Computed values

Within r2SCAN + Landauer transport, an interstitial O impurity at the (1 -4 0)/(-10 -2 7) asymmetric Σ51 boundary, 48.9°, in bcc Mo (position 49 in the MLIP stability order of 121 sites (most stable = 1), coverage of 0.81 solute atoms per nm²) (remark: this method missed its lab check on pure metals' clean boundaries) is found to have a solute-induced increase in specific grain boundary resistance of -0.012 fΩ m², an areal resistance of 1.01 fΩ m², a 1 − T̄ for electrons incident from the (1 -4 0) grain (T̄ = mean transmission probability) of 56.1 %, a 1 − T̄ for electrons incident from the (-10 -2 7) grain (T̄ = mean transmission probability) of 53.9 % and a ballistic Landauer conductance per unit area of 0.5461 ×10¹⁵ S/m².

Within PBEsol + Landauer transport, the fcc Cu Σ3(111)[1-10] symmetric tilt GB (coherent twin) with S solute (Cu-site substitution, solute areal density 3.01 nm⁻²) (remark: the same calculation in r2SCAN missed its lab check on pure metals' clean boundaries; the solute hardly binds there; the solute's site lies off the boundary plane; may not be converged) is found to have a solute-induced increase in specific grain boundary resistance of 0.339 fΩ m², an areal resistance of 0.365 fΩ m², an electron reflection coefficient R (mean) of 28.9 % and a ballistic Landauer conductance per unit area of 0.7916 ×10¹⁵ S/m².

N at the (11-21)[1-100] symmetric tilt boundary in hexagonal close-packed Ru (interstitial site, solute coverage 4.77 atoms/nm²) was studied in r2SCAN + Landauer transport (remark: this method missed its lab check on pure metals' clean boundaries; the solute changed the boundary's structure; may not be converged), where its solute-induced increase in specific grain boundary resistance equals 0.159 fΩ m², its areal resistance equals 0.555 fΩ m², its electron reflection coefficient R (mean) equals 46.6 % and its ballistic Landauer conductance per unit area equals 0.8394 ×10¹⁵ S/m².